the gas-phase abstraction SiH(CH3)3 + OH → Si(CH3)3 + H2O
functional: transition-state theory with Eckart tunneling on ωB97M-V//ωB97X-D3(BJ)
remark: overstated, as the saddle lies below the reactants
log10 of the rate constant in cm³ molecule⁻¹ s⁻¹ (100 °C, high-pressure limit): -10.5
log10 of the rate constant in cm³ molecule⁻¹ s⁻¹ (200 °C, high-pressure limit): -10.6
log10 of the rate constant in cm³ molecule⁻¹ s⁻¹ (300 °C, high-pressure limit): -10.7
log10 of the rate constant in cm³ molecule⁻¹ s⁻¹ (400 °C, high-pressure limit): -10.8

ligand redistribution MoO<sub>2</sub>I<sub>2</sub>(g) + Zn(C<sub>2</sub>H<sub>5</sub>)<sub>2</sub>(g) → MoO<sub>2</sub>(C<sub>2</sub>H<sub>5</sub>)I(g) + Zn(C<sub>2</sub>H<sub>5</sub>)I(g)
functional: transition-state theory with Eckart tunneling on ωB97M-V//ωB97X-D3(BJ)
remark: not checked against measurements
log10 of the rate constant in cm³ molecule⁻¹ s⁻¹ (100 °C, high-pressure limit): -17.4
log10 of the rate constant in cm³ molecule⁻¹ s⁻¹ (200 °C, high-pressure limit): -17.1
log10 of the rate constant in cm³ molecule⁻¹ s⁻¹ (300 °C, high-pressure limit): -17.0
log10 of the rate constant in cm³ molecule⁻¹ s⁻¹ (400 °C, high-pressure limit): -16.9

gas-phase reaction Si(CH3)3(NHSi(CH3)3) + B(OH)(OSiH3)2 → Si(CH3)3(OB(OSiH3)2) + Si(CH3)3(NH2), second reactant: a molecular model of boron's hydroxyl; surface modeled: silica
functional: transition-state theory with Eckart tunneling on r2SCAN-D4//ωB97X-D3(BJ)
remark: not checked against measurements
log10 of the rate constant in cm³ molecule⁻¹ s⁻¹ (100 °C, high-pressure limit): -27.0
log10 of the rate constant in cm³ molecule⁻¹ s⁻¹ (200 °C, high-pressure limit): -24.9
log10 of the rate constant in cm³ molecule⁻¹ s⁻¹ (300 °C, high-pressure limit): -23.5
log10 of the rate constant in cm³ molecule⁻¹ s⁻¹ (400 °C, high-pressure limit): -22.5

Rh(CH<sub>2</sub>CHCH<sub>2</sub>)(CO)<sub>2</sub> + N<sub>2</sub>H<sub>4</sub> → Rh(NH<sub>2</sub>NH)(CO)<sub>2</sub> + CH<sub>3</sub>CHCH<sub>2</sub> (gas-phase protonolysis)
functional: transition-state theory with Eckart tunneling on ωB97M-V//ωB97X-D3(BJ)
remark: this method missed its lab check on rates
log10 of the rate constant in cm³ molecule⁻¹ s⁻¹ (100 °C, high-pressure limit): -25.7
log10 of the rate constant in cm³ molecule⁻¹ s⁻¹ (200 °C, high-pressure limit): -23.4
log10 of the rate constant in cm³ molecule⁻¹ s⁻¹ (300 °C, high-pressure limit): -21.8
log10 of the rate constant in cm³ molecule⁻¹ s⁻¹ (400 °C, high-pressure limit): -20.7

gas-phase reaction Si(CH3)3(OCH3) + Si(OH)(CH3)(OSiH3)2 → Si(CH3)(OSiH3)2(OSi(CH3)3) + CH3OH, second reactant: a molecular model of a silanol beside a methyl; surface modeled: a low-k organosilicate
functional: transition-state theory with Eckart tunneling on PW6B95-D3(BJ)//ωB97X-D3(BJ)
remark: not checked against measurements
log10 of the rate constant in cm³ molecule⁻¹ s⁻¹ (100 °C, high-pressure limit): -30.5
log10 of the rate constant in cm³ molecule⁻¹ s⁻¹ (200 °C, high-pressure limit): -27.8
log10 of the rate constant in cm³ molecule⁻¹ s⁻¹ (300 °C, high-pressure limit): -26.0
log10 of the rate constant in cm³ molecule⁻¹ s⁻¹ (400 °C, high-pressure limit): -24.7

the gas-phase oxidative addition Rh(CH2CHCH2)(CO) + NH3 → RhH(CH2CHCH2)(NH2)(CO)
functional: transition-state theory with Eckart tunneling on PW6B95-D3(BJ)//ωB97X-D3(BJ)
remark: the same calculation in ωB97M-V missed its lab check on rates; may be far slower at low pressure; the pair may be trapped as a complex
log10 of the rate constant in cm³ molecule⁻¹ s⁻¹ (100 °C, high-pressure limit): -19.5
log10 of the rate constant in cm³ molecule⁻¹ s⁻¹ (200 °C, high-pressure limit): -18.3
log10 of the rate constant in cm³ molecule⁻¹ s⁻¹ (300 °C, high-pressure limit): -17.5
log10 of the rate constant in cm³ molecule⁻¹ s⁻¹ (400 °C, high-pressure limit): -16.9

oxidative addition Co(CO)<sub>2</sub>(NO)(g) + HCl(g) → CoHCl(CO)<sub>2</sub>(NO)(g)
functional: transition-state theory with Eckart tunneling on ωB97M-V//ωB97X-D3(BJ)
remark: this method missed its lab check on rates; spin-contaminated; may be far slower at low pressure
log10 of the rate constant in cm³ molecule⁻¹ s⁻¹ (100 °C, high-pressure limit): -16.5
log10 of the rate constant in cm³ molecule⁻¹ s⁻¹ (200 °C, high-pressure limit): -15.8
log10 of the rate constant in cm³ molecule⁻¹ s⁻¹ (300 °C, high-pressure limit): -15.3
log10 of the rate constant in cm³ molecule⁻¹ s⁻¹ (400 °C, high-pressure limit): -15.0

the gas-phase addition MoOCl3 + HCl → Mo(OH)Cl4
functional: transition-state theory with Eckart tunneling on PBE0-D3(BJ)//ωB97X-D3(BJ)
remark: not checked against measurements; may be far slower at low pressure
log10 of the rate constant in cm³ molecule⁻¹ s⁻¹ (100 °C, high-pressure limit): -19.3
log10 of the rate constant in cm³ molecule⁻¹ s⁻¹ (200 °C, high-pressure limit): -18.2
log10 of the rate constant in cm³ molecule⁻¹ s⁻¹ (300 °C, high-pressure limit): -17.5
log10 of the rate constant in cm³ molecule⁻¹ s⁻¹ (400 °C, high-pressure limit): -16.9